Calculated properties

compound  space group  functional  mean atomic volume [Å3/atom]
CsRbO  Pnma, no. 62  r2SCAN+rVV10  25.2